DFT results

Q: What does HSE06+D3 give for WMo3Se2S6 [R3m]?
A: The net magnetic moment is 0.00 μB per atom.

Task: estimate the r2SCAN+rVV10 result for ScTh4O4S5 [I4/mmm].
Answer: formation energy -3.19 eV per atom

Task: estimate the DFT-r2SCAN result for the Sc2InS4(1 0 1) surface [C2/m].
Answer: surface energy 0.36 J/m²

Q: What does DFT-r2SCAN give for Cs3KHf2O6 [P-1]?
A: The density is 5.97 g/cm³, the energy above competing phases is 10 meV/atom and the cohesive energy is 5.42 eV/atom.